Calculated properties

At the r²SCAN+SOC level, neutral Se on the Sn site (SeSn) (next to 5 S and 1 Se) in W$_2$Sn$_2$S$_7$Se (Cm, #8) (36-site supercell) shows a DOS within ~0.4 eV of E$_F$ of 0.271 states/eV per atom. According to HSEsol, a bismuth substitutional on aluminum (next to 10 Al and 2 Mo) in MoAl5 (R-3c, rhombohedral) (2.5% Bi-doped) has a DOS within ~0.4 eV of E$_F$ of 0.253 states/eV per atom.